Crystal & Symmetry & Case & Theory & Full width at half maximum of the emission band at 300 K for hole capture at charge -1 [eV] \\
\hline
Ga₂ZnO₄ & No. 74 & nitrogen incorporated on the oxygen sublattice, Wyckoff position 8i (0.24, 0.25, 1.0) & r2SCAN with HSE06 band edges & 0.49 \\